Simulation summary

crystal  case  theory  remark  total-energy difference, final state (relaxed slab, departed species at rest) minus initial state (undisturbed slab, free projectile) [eV]
p(2×2)-reconstructed clean Si(100) with buckled dimers  one impact of a neutral 25 eV F atom, θ_i = 0° from the normal, aim point 0.1 Å off the topmost Si, impact parameter b = 0.10 Å (top Si) and 1.82 Å (Si, 1.4 Å deep), T_slab = 0 K  r²SCAN+rVV10 on r²SCAN geometries  not checked against measurements; the pseudopotentials make the closest collision's repulsion too low; the slab is thin for this impact; an atom too slow to escape was removed all the same; not converged with the k-mesh; one trajectory, not a mean  5.50
fluorinated monoclinic HfO2(-111) at a coverage of 18.3 F nm⁻²  one impact of a neutral 50 eV Ar atom, incident along the normal, on a line that passes 1.88 Å from F 1.8 Å above the top and 1.18 Å from F 1.2 Å above the top, slab at 0 K  r2SCAN meta-GGA  not checked against measurements; one trajectory, not a mean  6.59